At the r2SCAN level, S at the Σ5 (310)[001] symmetric tilt grain boundary in bcc W (one solute atom per 0.79 nm²) (remark: only its sign was checked against measurements) shows a Rice-Wang change in the work of separation per solute atom (negative if embrittling) (solute at its most stable site on either fracture surface) of -3.20 eV and a change in the work of separation per area (solute at its most stable site on either fracture surface) of -0.65 J/m².
At the r2SCAN level, the (Ca_Ga + V_O) complex in β-gallium oxide [No. 12] (with the Ga site 4-coordinated by O (⟨d⟩ = 1.84 Å) and the O site 3-coordinated by Ga (⟨d⟩ = 1.91 Å), net spin moment 2 μ_B at q = +3, 1 μ_B at q = +2) (remark: one charge would lose its carrier to a band) shows a mass-weighted displacement ΔQ between the charge states (+3/+2) of 2.26 amu^½ Å and a largest displacement of an atom between the charge states (+3/+2) of 0.21 Å.
At the harmonic transition-state theory on optB88-vdW//rev-vdW-DF2 level, the reaction Ni(cyclo[CCHCHCHCH])(CH2CHCH2)* → Ni(CH2CHCH2)* + cyclo[CCHCHCHCH]* on Ni-terminated δ-Ni2Si(100) (axes b < a < c) (remark: the same calculation in rev-vdW-DF2 missed its lab check on barriers; an adsorbate's ring lies on the surface, and has nearly left its metal) shows a log10 of the forward rate constant in s⁻¹ (200 °C) of 7.3, a log10 of the forward rate constant in s⁻¹ (300 °C) of 8.3 and a log10 of the forward rate constant in s⁻¹ (400 °C) of 9.0.
According to HSE06 on r2SCAN geometries, a Zn atom (bonded to 4 O; 3.35 Å from the defect) at interstitial H (charge -1; as a hydroxyl; nearest metals Zn at 2.3 Å, Zn at 2.7 Å, Zn at 2.7 Å, Ga at 2.8 Å and In at 2.8 Å) in amorphous In-Ga-Zn oxide (In:Ga:Zn = 1:1:4) (remark: such values missed their lab check; a learned potential made the glass; metals trap two of the electrons, and in HSE06 such forms are almost never as stable as charge +1; includes a lasting rearrangement of the glass) has a quadrupole coupling C_Q of ⁶⁷Zn of 26.0 MHz.
According to TASK on r2SCAN geometries, rutile GeO2 (P42/mnm) doped with Ti on 4.17% of the Ge sites (1.5×10²¹ cm⁻³) (periodic neutral impurities, r2SCAN lattice of the undoped host, spin-orbit coupling neglected) (remark: not checked against measurements) has a mean energy of the lowest Ti d level in the conduction band (above the valence band edge) of 3.73 eV, a bottom of the lowest Ti d level in the conduction band (above the valence band edge) of 3.61 eV, a top of the lowest Ti d level in the conduction band (above the valence band edge) of 3.84 eV, a filling of the lowest Ti d level in the conduction band of 0.0 % and a share on Ti of the lowest Ti d level in the conduction band of 86 %.
At the DD-PBE0 on HSE06 geometries level, C on N's site next to P on Si's site in Si2N2O [Cmc21] (charge -1, spin 1/2, about C1 symmetry, nucleus: O with 1 Si at 1.63 Å and 1 P at 1.74 Å, 1.74 Å from the atom with the most spin) (remark: this charge is never the stable one) shows an isotropic ¹⁷O hyperfine coupling a of -124 MHz, an axial ¹⁷O hyperfine coupling b (A∥ = a + 2b) of -25.8 MHz, a quadrupole coupling eQVzz/h of ¹⁷O of -5.36 MHz and a net spin on the atom (in its Voronoi cell) of 0.167 electrons.
At the harmonic transition-state theory on r2SCAN+rVV10//rev-vdW-DF2 level, MoOCl4* → MoOCl3* + Cl* on Mo(110) precovered with 8.0 Cl/nm² (1.12 nm² surface supercell) (remark: the same calculation in rev-vdW-DF2 missed its lab check on clean surfaces' barriers; the layer rearranges into a higher form than its reference, and a lower one may exist; only an estimate, as no saddle converged) shows a log10 of the backward rate constant in s⁻¹ (300 °C, per site at unit coverages) of 10.6.
At the RPBE//rev-vdW-DF2 level, the reaction Mo(N(CH3)2)3(NH3)* → Mo(HN(CH3)2)(N(CH3)2)2(NH2)* on Mo/N-terminated β-Mo2N(001) (remark: only an estimate, as no saddle converged; further bonds break past the saddle) shows an activation barrier from the adsorbed reactant of 1.15 eV.